{"compound": "uncovered TiN(100) vs. amorphous Si3N4 functionalized with NH2 at 4.3/nm² and NH at 4.3/nm²", "system": "initial uptake of MoF6 after the inhibitor butanethiol (100 Pa; a full layer wherever it stays), partial pressure of the precursor: 10 Pa", "method": "transition-state theory on r2SCAN+rVV10 (no better than guessing on published processes)", "remark": "this method missed its lab check on sticking probabilities; first steps on ideal surfaces, not a film's selectivity; one patch of a glass that a learned potential made; the slab has a lower form; this approach missed its lab check on selectivity; uptake on TiN(100) is rough", "lg of the uptake rate on TiN(100) relative to that on Si3N4, at 250 °C": -11.4, "lg of the uptake rate on TiN(100) relative to that on Si3N4, at 400 °C": -8.7, "lg of the uptake rate on TiN(100) relative to that on Si3N4, at 550 °C": -6.8}
{"compound": "an isolated pair of neutral H and Y atoms", "system": "lowest electronic state found, relative to the separate atoms", "method": "scalar-relativistic r2SCAN", "remark": "not checked against measurements", "interaction potential at an internuclear distance of 0.25 Å [eV]": 516.0, "interaction potential at an internuclear distance of 0.3 Å [eV]": 355.5, "interaction potential at an internuclear distance of 0.35 Å [eV]": 257.8, "interaction potential at an internuclear distance of 0.4 Å [eV]": 192.1, "interaction potential at an internuclear distance of 0.45 Å [eV]": 145.2, "interaction potential at an internuclear distance of 0.5 Å [eV]": 110.7}
{"compound": "perovskite SrTiO3 with 3 Ba for Sr in 4 formula units", "system": "lowest arrangement found, (001) film at -3% biaxial strain, space group P4mm, pseudocubic axes a ≤ b, single domain at 0 K and fixed strain", "method": "LDA", "remark": "the same calculation in r2SCAN+rVV10 missed its lab check; for one orientation of the dopants; the cell is polar, so this may be a frozen ferroelectric's response; omits the quantum motion that keeps real SrTiO3 non-polar", "Tr(ε_static)/3": 50.1, "out-of-plane ε(0)": 24.7, "static κ along the a axis": 62.8, "total (electronic + ionic) dielectric constant along b": 62.8, "static relative permittivity along the c axis": 24.7}
{"compound": "polar Pca2₁ phase of ZrO2 with 3.12 cat.% Sr and compensating vacancies on 1.56% of O sites", "system": "epitaxially strained to the (111) plane of the polar phase at +1% biaxial strain, in its own lowest-energy orientation, single Zr31SrO63 SQS", "method": "HSE06 on r2SCAN+rVV10 geometries", "remark": "not checked against measurements", "theoretical band gap (counting any defect levels) [eV]": 5.06}
{"compound": "α-quartz silica", "space_group": "P3221", "system": "defect pair of C incorporated on the Si sublattice and an interstitial Cu atom, charge +1, C2 symmetry, local vibrational mode: the 3rd highest of 4, in a phonon gap", "method": "r2SCAN", "remark": "its lab check passed, but had no case like this; the structure may be metastable in r2SCAN", "harmonic frequency ω [cm⁻¹]": 941, "vibrational frequency in the harmonic approximation with the defect's C labelled as ¹³C rather than ¹²C [cm⁻¹]": 931}
{"compound": "a free-standing (011) film of 8 cation layers cut from polar orthorhombic (Pca21) ZrO2", "system": "polar axis c, at -3% biaxial strain, bare, faces named by its polarization as cut", "method": "r2SCAN+rVV10", "remark": "not checked against measurements", "energy of the equally strained parent crystal relative to the unstrained bulk monoclinic (P21/c) phase [meV per cation]": 107.6}
{"compound": "a-HfO2 slab with 6.7 surface OH per nm²", "system": "reaction Hf(NMe2)4 → HfC8H24N4(H)* (in which the surface's O-H bond parts, with what it took from the surface in brackets; Hf(NMe2)4 = tetrakis(dimethylamido)hafnium) at a full inhibitor layer of methoxytrimethylsilane (bound by SiMe3(OMe) + H* → SiC3H9* + CH4O; 2.5 per nm²), 1.19 nm² of surface per supercell", "method": "HSE06-D3(BJ)//r2SCAN+rVV10", "remark": "not checked against measurements; an unconfirmed saddle; one patch of a glass that a learned potential made", "transition-state energy relative to the separated reactants [eV]": -0.59, "E_a from the adsorbed state [eV]": 0.43, "ΔE_TS = E_TS(with inhibitor) − E_TS(without inhibitor), best site on each surface [eV]": 1.89}
{"compound": "thermally activated ALD of IrSi using Ir(CH2CHCH2)(CO)3/SiH4 cycles on IrSi(011) terminated by silicon (cell edges b < a < c)", "system": "doses: 10 Pa for 2 s then 100 Pa for 10 s, with 5 s purges", "method": "a mean-field microkinetic model on r2SCAN+rVV10//rev-vdW-DF2 (worse than guessing on published processes)", "remark": "this model missed its lab check; growth from the precursor alone may be false; the model has no sink for the precursor's carbon, so any that stays limits growth; no growth of IrSi, with solid SiC favoured; that may be false, as this functional puts deposition too far uphill", "net GPC (Ir, 100 °C) [atoms/nm²]": 0.00, "net GPC (Si, 100 °C) [atoms/nm²]": 0.00}